Q³ α-cristobalite SiO2(101) surface (4.9 SiOH nm⁻²), gain peak (mostly the Si-H stretch of SiH3 bonded to O; the higher in wavenumber of 2 such) in the infrared difference spectrum (after less before, reacting groups only, field normal to the surface, 20 cm-1 line width) of the step O-H* + SiH3(NiPr2) → O-SiH3* + HNiPr2, in-plane cell area of 1.6 nm² / r2SCAN+rVV10 (remark: not checked against measurements; the product may have lower forms) / infrared intensity gained (per cell, as that of one line of the same height): 24 km/mol
bare silicon (001) surface with a 2×1 reconstruction, gain peak (mostly the antisymmetric stretch of H bonded to two Si) in the infrared difference spectrum (after less before, reacting groups only, field normal to the surface, 20 cm-1 line width) of the step Si2H6(g) → Si2H5* + H* (at the two atoms of one dimer (bare Si and bare Ge)), in-plane cell area of 2.4 nm² / r2SCAN+rVV10 (remark: not checked against measurements; this method's intensities are noisy on Si and Ge, and weak ones by twofold or more; the product may have lower forms) / infrared intensity gained (per cell, as that of one line of the same height): 110 km/mol
β-Si3N4(0001) surface terminated with 6.0 NH2 and 6.0 NH per nm², gain peak (mostly the antisymmetric N-H stretch of weakly hydrogen-bonded NH2 bonded to Si) in the infrared difference spectrum (after less before, reacting groups only, field normal to the surface, 20 cm-1 line width) of the step N-H* + Hf(MeCp)2Me(OMe) → N-Hf(MeCp)2(OMe)* + CH4, in-plane cell area of 1.5 nm² / r2SCAN+rVV10 (remark: not checked against measurements; the product may have lower forms) / infrared intensity gained (per cell, as that of one line of the same height): 14 km/mol
OH-terminated monoclinic HfO2(001) (7.6 bridging OH nm⁻²), gain peak (mostly the O-H stretch of hydrogen-bonded OH bonded to two Hf; the lower in wavenumber of 2 such) in the infrared difference spectrum (after less before, reacting groups only, field normal to the surface, 20 cm-1 line width) of the step O-H* + SiMe3(NMe2) → O-SiMe3* + HNMe2, in-plane cell area of 1.1 nm² / r2SCAN+rVV10 (remark: not checked against measurements; the product may have lower forms) / infrared intensity gained (per cell, as that of one line of the same height): 5.3 km/mol